Calculated properties

- HfZrS4, sheet: LDA valence band maximum below the vacuum level 6.45 eV
- CrPCl, sheet, +2% uniaxial strain in its plane, at right angles to a shortest lattice vector: WC (remark: doubtful) valence band maximum below the vacuum level 6.16 eV
- MoSe2, sheet, on the lattice of MoS2: HSE06@PBE valence band maximum below the vacuum level 5.27 eV
- scandium chloride, sheet, on the lattice of FeCl3: LDA valence band maximum below the vacuum level 7.79 eV